Simulation summary

We ran r2SCAN+rVV10 on a (51-2)-oriented GaZnAgPo3 surface [Cm] and found that its specific surface energy is 0.34 J m-2.